First-principles data

1. SrGa2S4 (No. 70): r2SCAN+rVV10 enthalpy of formation -1.4 eV atom⁻¹
2. Na3Ga2(PO4)3 (No. 230): r2SCAN modulus of elasticity in shear 74 GPa, E-modulus 186 GPa
3. (111)-oriented CrTi2N3 surface (No. 129): r2SCAN vacuum work function 3.2 eV
4. BeZn2Si3As6 (No. 5): DD-RSH-CAM with spin-orbit coupling calculated energy by which the lowest direct gap exceeds the band gap with the DD-RSH-CAM functional 0.01 eV
5. Co2Ni3Te (No. 176): r2SCAN enthalpy of formation 0.0 eV atom⁻¹
6. Co16Si15As (No. 146): r2SCAN volume 11 Å³/atom
7. Mg2Pt2SnO6(OH)4 (R-3): HSEsol calculated band gap Eg 4.0 eV
8. CaSc2O4 (No. 62): r2SCAN+rVV10 enthalpy of formation -3.8 eV atom⁻¹